DFT results

formula; symmetry; system; theory; remark; E_form (EF at midgap) [eV]
Rb₂(C₆HO₄Cl₂)₂(C₆H₂O₄Cl₂)·6H₂O; P-1; point defect V_H, Wyckoff position 2i (0.09, 0.22, 0.41), chemical potentials set by the decomposition products; r2SCAN+rVV10 with HSE06 band edges; further charges may be stable; 1.29